gas-phase dissociative ionization e⁻ + SnMe3 → SnMe2 + CH3⁺ + 2 e⁻
functional: B2GP-PLYP-D3(BJ)//ωB97X-D3(BJ)
remark: not checked against measurements
thermochemical reaction threshold ΔE(0 K): 11.35 eV

hydrogenated amorphous silicon carbonitride (a-SiCN:H, 39 at.% H, Si36N22C28H54 cell), reaction Si-N + HBr → Si-Br + H-N of one molecule with one Si-N bond, at one 1.77 Å bond picked for a low transition state, with the attacked Si bonded to 1 H, 1 N and 2 C, and the leaving N to 1 H and 2 Si at angles of 114° and 121° to the bond
functional: r2SCAN+rVV10
remark: this method missed its lab check on reaction energies; the glass is a bond-switching model
overall reaction energy from the free gas molecule and guest-free glass to the product (negative if downhill): -1.64 eV

pristine NiSi(010) in the Pnma setting with b as the smallest lattice parameter, O atom (bonded to C, and to Si of the surface) of intact adsorbed EtCOOH, 0.89 nm⁻² coverage
functional: r2SCAN+rVV10
remark: the thin slab distorts; the surface is metastable, as it has a lower form; at best metastable, as a reacted form is lower; a bond of the surface opens
bond length d(O-C): 1.39 Å
adsorbate–surface O–Si bond length: 1.69 Å
z − z(top heavy atom of the adsorbate-free surface): 1.5 Å

amorphous In-Zn oxide (In:Zn = 1:1), H atom (neighbours In at 1.81 Å (which has 4 O); nearest O at 2.62 and 2.73 Å) at interstitial H (charge -1; as H on metal; nearest metals In at 1.8 Å, Zn at 2.3 Å, Zn at 2.6 Å, Zn at 2.7 Å and In at 3.2 Å)
functional: LAK on r2SCAN geometries
remark: such values missed their lab check, which had only other elements; a learned potential made the glass; usually not the lowest form at this charge
²H NMR quadrupolar coupling parameter C_Q: 0.047 MHz
electric-field-gradient (EFG) asymmetry η: 0.12

bare ruthenium(0001), reaction [C4H9S]* + MoO2Cl2 → Cl* + [C4H9S]MoO2Cl* at a full inhibitor layer of butanethiol (bound by BuSH → C4H9S* + ½ H2; 5.7 per nm²), less one molecule per cell,, A = 1.57 nm², P = 10 Pa
functional: transition-state theory on rev-vdW-DF2//r2SCAN+rVV10
remark: not checked against measurements; from a constrained structure, not a true saddle; the adsorbed precursor is ionized, so this holds only at about one per cell; the top may be a constrained point on the way into the layer; with estimated vibrations
log10 of the forward rate constant from the adsorbed state (s⁻¹) at 400 °C: 4.1

tetragonal P42/nmc Hf0.5Zr0.5O2 with Al substituting 6.25% of the cation sites and charge-compensating vacancies on 1.56% of the O sites, coherent with the (111) plane of the polar phase at +2% biaxial strain, in its own most stable orientation, one SQS supercell (Hf15Zr15Al2O63)
functional: r2SCAN+rVV10
remark: the tetragonal cell is distorted, and is tetragonal only on average
Al effective coordination number: 4.3
average bond length of Al: 1.845 Å
Hf effective coordination number: 6.0
average bond length of Hf: 2.101 Å
Zr effective coordination number: 6.7
average bond length of Zr: 2.157 Å

polar Pca2₁ phase of HfO2 with 12.5 cat.% Te, zero external stress, random alloy modelled by one Hf28Te4O64 SQS
functional: DFT (PBEsol)
mean static k value at fixed strain: 26.4
static dielectric tensor component ε11 at fixed strain, with 1 along the long axis a: 26.5
ε22^S (static): 28.4
static dielectric constant along the polar c axis at fixed strain: 24.4

initially clean wurtzite ZnO (10-10) with 0.7 O per nm² replaced by Br at 2 Br per O, removal of one surface atom as ZnBr2(g), simulation cell with a 1.34 nm² cross-section parallel to the surface
functional: HSE06//r2SCAN+rVV10
remark: not checked against measurements; an upper bound
lowest removal energy found among the sites, with any ligands supplied by the surface: 2.86 eV

CO adsorbed on the clean NiAl(110) surface, molecular adsorption, coverage 1.08 nm⁻²
functional: RPBE
remark: the same calculation in r2SCAN+rVV10 missed its lab check
Ead (negative values indicate attraction to the surface): -0.96 eV

amorphous Ga-Zn oxide (Ga:Zn = 1:5), O atom (bonded to 3 Zn; 3.86 Å from the defect) at interstitial H (charge +1; as a hydroxyl; nearest metals Zn at 2.6 Å, Zn at 2.7 Å, Zn at 2.8 Å, Zn at 3.0 Å and Zn at 3.0 Å)
functional: HSE06 on r2SCAN geometries
remark: such values missed their lab check; a learned potential made the glass; includes a lasting rearrangement of the glass
C_Q(¹⁷O): 4.85 MHz

perovskite phase of SrTiO3, monodomain I4cm phase under -3% (001) epitaxial strain, pseudocubic axes chosen so that a ≤ b, 0 K, lattice vectors fixed
functional: DFT (LDA)
remark: the same calculation in r2SCAN+rVV10 missed its lab check; the cell is polar, so this may be a frozen ferroelectric's response; omits the quantum motion that keeps real SrTiO3 non-polar
effective dielectric constant perpendicular to the film plane over a ±1 MV/cm field range: 50.6
out-of-plane induced polarization at 1 MV/cm (stiffer sense): 3.72 μC cm⁻²
ESD (1 MV/cm, field normal to film, stiffer sense): 1.80 J/cm³

silicon (100) surface, 2×1 dimer reconstruction, with one hydrogen atom on each dimer atom, reaction RuCp2 → Ru(C5H5)* + C5H5* (with further changes of bonds, opening one of the surface's Si-Si bonds; RuCp2 = bis(cyclopentadienyl)ruthenium), A = 1.18 nm², P = 10 Pa
functional: transition-state theory on rev-vdW-DF2//r2SCAN+rVV10
remark: this method missed its lab check on sticking probabilities; a higher saddle may lie on the way; other bonds change too; the product can fall back, so it assumes a further step that takes 1 s; the saddle covers only part of the step; with estimated vibrations
base-10 logarithm of the per-site net rate in s⁻¹ at 150 °C, assuming no competing reactions: -30.1
base-10 logarithm of the per-site net rate in s⁻¹ at 250 °C, assuming no competing reactions: -26.8
base-10 logarithm of the per-site net rate in s⁻¹ at 350 °C, assuming no competing reactions: -24.5
base-10 logarithm of the per-site net rate in s⁻¹ at 450 °C, assuming no competing reactions: -22.8